* Ga4Al4AsSb7 (space group Cm): PET-MAD-S 1.6 (machine-learned potential) K_0 52 GPa